First-principles data

B2 ZrIr; vdW-DF3-opt2; spin moment of Ir 0.00 μB
CaIrO3 (Cmcm); rVV10; spin moment of Ir 0.38 μB